Computed values

With TM, we obtain for trigonal ordered In<sub>0.5</sub>Ga<sub>0.25</sub>Al<sub>0.25</sub>N [P3m1] an atomic volume of 13.2 Å³/atom.
Calculations on tetragonal Zr<sub>2</sub>VC<sub>2</sub>N [I4/mmm] with MACE-MPA-0 (machine-learned potential) yield an atomic volume of 12.0 Å³/atom.